{"formula": "Zn₂SiO₄", "sg": "I4̄2d", "xc": "r²SCAN", "m*_DOS,e [m_e]": 0.36, "m*e along the lightest axis [m_e]": 0.36, "effective electron mass mn* in the direction of largest mass [m_e]": 0.38, "energy of the next band above the CBM at the same k-point, relative to the CBM [eV]": 3.92, "hole DOS mass [m_e]": 15.28, "hole effective mass in the lightest direction [m_e]": 4.28}